DFT results

Within HSEsol, EuF3 (Pnma) is found to have a magnetic moment per atom of 1.50 μ_B/atom. Within r²SCAN-L, Th3P4-type Nd3Te4 (remark: 4f moments left out) is found to have a magnetic moment per atom of 0.00 μ_B/atom.